Simulation summary

Ag1 Cs2 I3 (Pnma, #62) by HSEsol -> theoretical bandgap energy 3.69 eV
CuClF (Pmmn) by r2SCAN+rVV10 -> theoretical direct gap Eg^dir 1.21 eV
Cs2 Ge1 Hg1 Te4 (I-42m, #121) by HSEsol -> formation energy per atom -0.64 eV atom⁻¹
Cu1 F6 K1 Mn1 (Pccm, #49) by r2SCAN -> formation energy per atom -2.57 eV atom⁻¹
Na1 O5 P1 Ti1 (Cc, #9) by r2SCAN -> formation energy per atom -2.81 eV atom⁻¹
SmPd6In (P4/mmm) by r2SCAN (remark: 4f moments left out) -> total magnetic moment per atom 0.00 μ_B/atom
rutile-type vanadium(II) fluoride by r2SCAN -> theoretical direct gap Eg^dir 2.18 eV
Ba2 Ni1 Si3 (P-62m, #189) by PBE -> formation energy per atom -0.37 eV atom⁻¹
sodium monouranate (Cmmm, #65) by DD-r2SCANH with spin-orbit coupling -> energy by which the lowest direct gap exceeds the band gap with the DD-r2SCANH functional 0.00 eV
Ag3 F2 (C2/m, #12) by HSE06 -> energy above the lowest-energy combination of other phases 23 meV/atom
Ca6 F40 Ge1 Ti6 (P-1, #2) by a learned potential, on a structure that the potential relaxed and DFT didn't -> MLIP-relaxed volume (no DFT relaxation) 15.90 Å³ per atom, E_f (MLIP energy and geometry, not DFT-relaxed) -3.678 eV atom⁻¹, machine-learned force field energy above the hull of competing phases (MLFF-optimised geometry, not optimised by DFT) 30 meV/atom
ZrNbO4F (P2221) by r2SCAN -> mean atomic volume 13.3 Å³ per atom
Sc3AlO6 (Ia-3) by r2SCANh -> formation energy per atom -3.70 eV atom⁻¹
S2 Sc1 Se1 Tb1 (Cmcm, #63) by r2SCAN (remark: 4f levels left out) -> theoretical bandgap energy 0.67 eV
Cr2 F7 Fe3 O7 (P-1, #2) by PBE -> total magnetic moment per atom 0.00 μ_B/atom
La1 Rh5 (P6/mmm, #191) by r2SCAN -> density 10.48 g/cm^3, energy above the lowest-energy combination of other phases 34 meV/atom, cohesive energy of the solid 5.52 eV atom⁻¹, total DOS at the Fermi energy 1.15 per eV per atom
Ag1 Li1 O2 (Pmna, #53) by HSE06 -> mean atomic volume 11.5 Å³ per atom
Rh3Te4 (C2/m) by PBE -> incompressibility 86 GPa
Ba1 Cu1 Nb1 Se4 (I-4, #82) by r2SCAN+rVV10 -> formation energy per atom -1.19 eV atom⁻¹
LuAg (Pm-3m), element: H by r2SCAN -> mean binding energy of hydrogen in the interstices 0.22 eV atom⁻¹, ΔV/V0 on H insertion 17.7 %, hydrogen uptake in atoms per formula unit 2, decomposition energy after filling with hydrogen (negative if stable) 305 meV/atom, volume expansion per absorbed hydrogen atom 3.9 Å3
Ge1 I2 La2 (R-3m, #166) by r2SCAN+rVV10 -> density 5.34 g/cm^3, energy above the lowest-energy combination of other phases -18 meV/atom, cohesive energy of the solid 4.56 eV atom⁻¹
S3 Tl1 V1 (P63mc, #186) by HSE06 -> theoretical direct gap Eg^dir 0.22 eV
TlAs (P212121) by HSE06 -> theoretical bandgap energy 0.48 eV
K1 Np2 Se6 (Immm, #71) by r2SCAN+rVV10 -> density 6.53 g/cm^3, energy above the lowest-energy combination of other phases -40 meV/atom, cohesive energy of the solid 4.40 eV atom⁻¹, total DOS at the Fermi energy 0.38 per eV per atom
B1 C4 Hf2 Nb3 (Cmcm, #63) by r2SCAN -> theoretical bandgap energy 0.00 eV
F6 Lu1 Sc1 (Fm-3m, #225), compare: mixture by BEEF-vdW -> energy of formation ΔEf at the BEEF-vdW level -4.134 eV atom⁻¹, σ(ΔEf) over the BEEF-vdW ensemble 0.242 eV atom⁻¹, uncertainty in the energy above the competing-phase mixture 32 meV/atom, fraction of the ensemble in which it is lower in energy than the mixture of competing phases 65 %
Au1 Cs6 Sb1 Te1 (P-6, #174) by r2SCAN+rVV10 -> formation energy per atom -0.72 eV atom⁻¹
Zn3MoN4 (Pmn21) by PBE -> total magnetic moment per atom 0.00 μ_B/atom
RbTaO3 (R-3) by r2SCAN+rVV10 -> total magnetic moment per atom 0.00 μ_B/atom
Ca1 Cs1 Sb1 Se4 (P21, #4) by r2SCAN+rVV10 -> formation energy per atom -1.11 eV atom⁻¹
stranskiite (CuZn2(AsO4)2) by r2SCAN -> total magnetic moment per atom 0.00 μ_B/atom
Sr2MgMn2As2O2 (I4/mmm) by r2SCAN -> formation energy per atom -1.84 eV atom⁻¹